Simulation summary

Within HSE06@PBE, Cs6OBr4 (space group R-3c) is found to have a calculated band gap of 3.5 eV.